Computed values

Compound	Space group	System	Method	Result
(101)-oriented CuRh2 surface	I4/mcm	5.5 Å slab	DFT-PBE	calculated band gap 0.00 eV
Lu4Al3GaO12	R3	-	DFT-PBE	volume 11.3 Å³ per atom